Calculations on F on O's site in wurtzite BeO (P63mc) (charge +1, no free-carrier scattering, averaged over directions) with PBEsol (partly with r²SCAN force constants) + T-matrix and Boltzmann transport (remark: the same calculation in r2SCAN missed its lab check on dopants that give free carriers; the defect's scattering is probably a little low) yield a lattice thermal conductivity at room temperature for a defect concentration of 1 × 10¹⁷ cm⁻³ of 371 W/(m·K), a κ_lat(300 K) at a defect concentration of 1×10¹⁸ cm⁻³ of 369 W/(m·K), a kL (300 K, defect conc. 1e19 cm⁻³) of 350 W/(m·K), a κph (T = 300 K, N_def = 1 × 10²⁰ cm⁻³) of 249 W/(m·K) and a κ_lat(300 K) at a defect concentration of 1×10²¹ cm⁻³ of 111 W/(m·K).
Calculations on the vacancy-F pair (V_Ga–F_i) in hexagonal GaN (charge +1, spin 3/2, about C3v symmetry, nucleus: N with 4 Ga at 1.94 to 1.96 Å, 2.95 Å from the atom with the most spin, mean of 6 alike) with r²SCAN on HSE06 geometries (remark: a state with opposed spins is lower; the ground state is unsure; in a test radical the isotropic part was over 25% off the all-electron value) yield an isotropic ¹⁴N hfcc of 1.83 MHz and a nitrogen-14 anisotropic hyperfine parameter (A∥ − a)/2 of 0.78 MHz.
With r²SCAN+rVV10//rev-vdW-DF2, we obtain for the balanced reaction MoO2F2(g) + 3 H2(g) ⟶ Mo(s) + 2 HF(g) + 2 H2O(g) (remark: this method missed its lab check, putting depositions too far uphill) an electronic contribution to the reaction energy of 0.23 eV, a reaction free energy at 200 °C with each gas at 1 bar of 0.57 eV, a reaction free energy at 300 °C with each gas at 1 bar of 0.53 eV and a reaction free energy at 400 °C with each gas at 1 bar of 0.51 eV.
Calculations on molybdenum silicide (MoSi2) (I4/mmm, no. 139) (C11b structure, in shear on (001) along [110], other stresses relaxed) with DFT-r2SCAN yield a volumetric strain at a shear strain of 1.4% of 0.0 %, a volumetric strain at a shear strain of 3.5% of 0.1 %, a volumetric strain at a shear strain of 7% of 0.4 %, a volumetric strain at a shear strain of 10.5% of 0.8 %, a volumetric strain at a shear strain of 14% of 1.5 % and a volumetric strain at a shear strain of 17.5% of 2.3 %.
With r²SCAN molecular dynamics, we obtain for the C recoil in C (Fd-3m, no. 227) (bonded to 4 C, 184-atom cell at 0 K, kicked about 3° off [110], 37° from pointing at a bonded neighbour, on a line that passes 0.1 Å from the C atom 2.5 Å ahead, one trajectory after a recoil of 61.6 eV) a distance between the recoiling atom and its original site 24.48 fs into the recoil of 3.55 angstrom, a distance between the recoiling atom and its original site 35.74 fs into the recoil of 3.77 angstrom, a distance between the recoiling atom and its original site 54.3 fs into the recoil of 4.01 angstrom, a distance between the recoiling atom and its original site 81.19 fs into the recoil of 4.14 angstrom, a distance between the recoiling atom and its original site 121.4 fs into the recoil of 3.67 angstrom and a distance between the recoiling atom and its original site 180.97 fs into the recoil of 3.84 angstrom.
With r²SCAN-D4//ωB97X-D3(BJ), we obtain for gaseous In(iPr)2 (name: diisopropylindium) (remark: not checked against measurements) an IE_v of 6.35 eV, an adiabatic IP of 5.61 eV, a vertical EA of 0.80 eV, an electron affinity (adiabatic) of 1.29 eV and an E(neutral) − E(anion) at the anion's equilibrium geometry of 1.45 eV.
With DFT-HSE06, we obtain for Li2AuBi (F-43m) (r2SCAN structure) (remark: the lattice has imaginary phonons at 295 K in one or more functionals) a Sharvin conductance per unit area through the (001) plane of 0.179 ×10¹⁵ S/m², a Sharvin conductance per unit area through the (110) plane of 0.166 ×10¹⁵ S/m² and a Sharvin conductance per unit area through the (111) plane of 0.164 ×10¹⁵ S/m².
Calculations on acac adsorbed on Al/Co-terminated CoAl(110) (acac: acetylacetonate) with rev-vdW-DF2 yield a closest C(ads)–Co(surf) contact of 1.99 angstrom, a closest O(ads)–Al(surf) contact of 1.91 angstrom, a closest O(ads)–Co(surf) contact of 2.04 angstrom, a closest C(ads)–Al(surf) contact of 2.32 angstrom, a longest C-C bond length in the adsorbate of 1.51 angstrom and a d_max(C-O) within the adsorbate of 1.41 angstrom.
Calculations on the reaction Al(N(CH3)2)(Cp)* → Al(Cp)* + N(CH3)2* on Al-terminated θ-CuAl2(001) with rev-vdW-DF2 (remark: this method missed its lab check) yield an activation energy from the adsorbed reactant of 0.88 eV.
Calculations on the F_O defect in a-In-Ga-Zn-O with a cation ratio of In:Ga:Zn = 1:4:1 with DFT-HSE06 (remark: a learned potential made the glass; not checked against measurements) yield a site-to-site standard deviation of the oxygen vacancy filling energy (from ½F2, charge 0 → +1, EF at the conduction band minimum) of 0.48 eV and a site-to-site standard deviation of the oxygen vacancy filling energy (from ½F2, charge +2 → +1, EF at the conduction band minimum) of 0.54 eV.
With ωB97M-V//ωB97X-D3(BJ), we obtain for the gas-phase ion-pair formation e⁻ + Mo(MeCp)(CO)2(NO) → Mo(MeCp)(CO)(NO)⁻ + CO⁺ + e⁻ (remark: not checked against measurements) a thermodynamic threshold (T = 0 K) of 14.79 eV.
Calculations on an ordered monolayer of the sulfonic acid C10H5F17O3S (R-SO3H → RSO3* + H*, R = 1H,1H,2H,2H-perfluorodecyl, H* on a surface anion) on pristine (-111) facet of monoclinic-phase HfO2 (3.44 molecules per nm², 3 per cell) with optB88-vdW on rev-vdW-DF2 geometries (remark: not checked against measurements) yield a SAM formation energy per molecule vs the unfunctionalized surface and gas-phase precursor (negative if exothermic) of -4.07 eV.
Calculations on interstitial H near the interface of SiO2 with the ±c faces of 4H-SiC (4.6 Å into the 4H-SiC from interface 1, the Si face, (0001), of 4H-SiC against SiO2, bonded to 1 C + 1 Si at charge +1, bonded to 3 Si at charge -1) with TASK (remark: one site in one model; its depth differs with its charge; the same calculation in HSE06 missed its lab check) yield a +1/-1 CTL referenced to the 4H-SiC VBM of 1.48 eV.
Calculations on cyclo[C(CH2CH3)CH2CH2CH2CH2CH] adsorbed on Ru(10-15) with rev-vdW-DF2 yield a closest H(ads)–Ru(surf) contact of 1.80 angstrom, a closest C(ads)–Ru(surf) contact of 2.14 angstrom, a longest C-C bond length in the adsorbate of 1.53 angstrom and a d_C–H of the adsorbed species of 1.21 angstrom.
Calculations on a Si vacancy (V_Si) in zincblende SiGe (an ordered alloy, net spin 2 μB at charge -2 and 1 μB at charge -3) with HSE06 + one-dimensional multiphonon theory (remark: the spin is unsure; such values missed their lab check badly, and real capture can be far faster) yield a direct multiphonon electron capture cross-section at room temperature, charge state -2 of 1.2e-18 cm², a direct multiphonon electron capture cross-section at 150 K, charge state -2 of 1.4e-19 cm², a direct multiphonon electron capture cross-section at 450 K, charge state -2 of 2.8e-18 cm², a direct multiphonon electron capture coefficient at room temperature for the defect in charge state -2 of 2.5e-11 cm³/s and a thermal activation energy of σn near 300 K, electron capture at q = -2 of 0.06 eV.
With PBEsol with spin–orbit coupling + Landauer transport, we obtain for the Ta-terminated rock-salt TaN(111) / bcc Mo(110) junction (listed from the bottom up, matched at 5:6 surface cells, strained by up to 0.7%, each crystal's close-packed rows turned from the last one's by 19°) (remark: the same calculation in r2SCAN missed its lab check on sharp joins of pure metals; an idealized interface) an ASR (area-specific resistance) of 1.40 fΩ m², an average electron backscattering probability at the interface for incidence from the lower TaN of 70.3 %, a mean electron reflection probability for incidence from the upper Mo of 60.8 % and a ballistic Landauer conductance per unit area of 0.4677 ×10¹⁵ S/m².